First-principles data

TASK run on C on Si's site near the interface of SiO2 on 4H-SiC(1-100), 5.6 Å into the 4H-SiC from interface 2, at a site bonded to 4 C (remark: one site in one model; shallow levels aren't counted) finished: most stable charge state from the VBM to the CBM of 4H-SiC = 0.00 e